Simulation summary

PBEsol gives ordered Cs2Te0.5Se0.5S2 [Cm] a K$_0$ of 15 GPa.

PBEsol gives TiSiP$_2$ [Pm] a K$_0$ of 128 GPa.

PET-OMat-S (machine-learned potential) predicts that RbZn$_4$P$_2$As [P4/mmm] has a K$_0$ of 37 GPa.

SevenNet-0 (machine-learned potential) gives Pb6MgSe7 [I4/mmm] a K$_0$ of 40 GPa.

PBEsol gives SrLaSi$_4$ [I$\bar{4}$m2] a K$_0$ of 70 GPa.

PET-OMat-S (machine-learned potential) gives BaIr$_2$Sb$_2$ [I4/mmm] a K$_0$ of 59 GPa.

MACE-MPA-0 (machine-learned potential) predicts that Hf$_3$MoAl$_2$ [P$\bar{3}$m1] has a K$_0$ of 157 GPa.

PET-OMat-S (machine-learned potential) gives NiAu2In4 [R-3m] a K$_0$ of 63 GPa.